At the RPBE//PBE0-D3(BJ) level, the gas-phase reaction SiH4 → SiH2 + H2 (remark: the same calculation in ωB97M-V missed its lab check) shows a reaction enthalpy ΔrH at T = 298 K of 223.6 kJ/mol. At the CCSD(T)//ωB97X-D3(BJ) level, the gas-phase ligand exchange MoO2Br2 + SiH2I2 → MoO2BrI + SiH2BrI (remark: not checked against measurements) shows an enthalpy change of the reaction at 298 K of -8.1 kJ/mol. At the ωB97M-V//ωB97X-D3(BJ) level, TaF5 + AlH(CH3)2 → TaHF4 + Al(CH3)2F (gas-phase ligand exchange) (remark: not checked against measurements) shows an enthalpy change of the reaction at 298 K of -25.9 kJ/mol, a Gibbs free energy change for the reaction at 100 °C and 1 bar of -31.0 kJ/mol, a Gibbs free energy change for the reaction at 200 °C and 1 bar of -32.5 kJ/mol, a Gibbs free energy change for the reaction at 300 °C and 1 bar of -33.9 kJ/mol and a Gibbs free energy change for the reaction at 400 °C and 1 bar of -35.2 kJ/mol. At the PBE0-D3(BJ) level, the gas-phase reaction BMe3 + H2O → BMe2(OH) + CH4 shows a reaction enthalpy ΔHr at T = 298 K of -131.0 kJ/mol and a ΔrS(298 K, 1 bar) of -13 J/(mol K). At the r2SCAN-D4//ωB97X-D3(BJ) level, the gas-phase ligand exchange Mo(CH2CHCH2)Cp(CO)2 + AlCl3 → MoCpCl(CO)2 + Al(CH2CHCH2)Cl2 (remark: not checked against measurements) shows an enthalpy change of the reaction at 298 K of 152.3 kJ/mol. According to PBE0-D3(BJ), the gas-phase reaction AlMe2Cl + H2O → AlMeCl(OH) + CH4 (remark: not checked against measurements) has a reaction enthalpy ΔHr at T = 298 K of -131.1 kJ/mol and a ΔrS(298 K, 1 bar) of -18 J/(mol K). At the r2SCAN-D4//PBE0-D3(BJ) level, the gas-phase reaction SiCl3N(CH3)2 → SiCl3NCH3 + CH3 shows a reaction enthalpy ΔrH at T = 298 K of 325.7 kJ/mol. At the ωB97M(2)//PBE0-D3(BJ) level, the gas-phase reaction Ru(acac)2(CO)2 → Ru(acac)2(CO) + CO (acac: acetylacetonate) (remark: the same calculation in ωB97M-V missed its lab check) shows a reaction enthalpy ΔrH at T = 298 K of 173.2 kJ/mol. According to optB88-vdW//PBE0-D3(BJ), the gas-phase reaction WOCl2 → WOCl + Cl (remark: a ground state's spin is unsure) has a reaction enthalpy ΔrH at T = 298 K of 454.2 kJ/mol. At the ωB97M-V//ωB97X-D3(BJ) level, H + VCl4 → HCl + VCl3 (abstraction, gas phase) (remark: this method missed its lab check on transition metals' reaction enthalpies) shows an enthalpy change of the reaction at 298 K of -163.1 kJ/mol, a Gibbs free energy change for the reaction at 100 °C and 1 bar of -180.4 kJ/mol, a Gibbs free energy change for the reaction at 200 °C and 1 bar of -184.7 kJ/mol, a Gibbs free energy change for the reaction at 300 °C and 1 bar of -188.6 kJ/mol and a Gibbs free energy change for the reaction at 400 °C and 1 bar of -192.3 kJ/mol. At the r2SCAN-D4//ωB97X-D3(BJ) level, the gas-phase silylation reaction Nb(CH3)3Cl2 + SiH4 → Nb(SiH3)(CH3)2Cl2 + CH4 (remark: not checked against measurements) shows an enthalpy change of the reaction at 298 K of -11.8 kJ/mol. According to PBE0-D3(BJ), the gas-phase reaction Y(OEt)3 → Y(OH)(OEt)2 + C2H4 (remark: not checked against measurements) has a reaction enthalpy ΔHr at T = 298 K of 71.8 kJ/mol and a ΔrS(298 K, 1 bar) of 157 J/(mol K). According to r2SCAN+rVV10//PBE0-D3(BJ), the gas-phase reaction cyclo[CH2CH2CH2CH2CH2CH2] → cyclo[CH2CH2CH2CH2CH2CH] + H has a reaction enthalpy ΔrH at T = 298 K of 388.5 kJ/mol. At the optB88-vdW//PBE0-D3(BJ) level, the gas-phase reaction Hf(CH3)2Cp2 → Hf(CH3)Cp2 + CH3 (remark: not checked against measurements) shows a reaction enthalpy ΔrH at T = 298 K of 279.1 kJ/mol. At the PBE0-D3(BJ)//ωB97X-D3(BJ) level, the gas-phase reaction MoCl5 + cyclo[OSiH2OSiH2OSiH2OSiH2] → Mo(OSiH2OSiH2OSiH2OSiH2Cl)Cl4 (second reactant: a molecular model of a siloxane ring of four Si; surface modeled: silica) (remark: not checked against measurements) shows an enthalpy change of the reaction at 298 K of -39.3 kJ/mol. According to PW6B95-D3(BJ)//ωB97X-D3(BJ), the gas-phase reaction Ru(tmm)(CO)2 + Si(OH)3(Si(OH)3) → Ru(Si(OH)3)2(tmm)(CO)2 (second reactant: a molecular model of an oxygen vacancy, which is an Si-Si bond; surface modeled: silica; tmm: trimethylenemethane) (remark: not checked against measurements) has an enthalpy change of the reaction at 298 K of -166.7 kJ/mol.